First-principles data

When cubic MgCo (Fd-3m) is calculated with PBEsol, quasi-harmonic to first order, the PBEsol coefficient of linear thermal expansion (CLTE) at 300 K, averaged over the three axes is 15.4 ppm/°C, the average α_L (PBEsol, 300–1000 K) is 16.5 ppm/°C, the PBEsol Grüneisen parameter γ at 300 K is 1.40 and the PBEsol thermal pressure coefficient at 300 K is 3.72 MPa/K.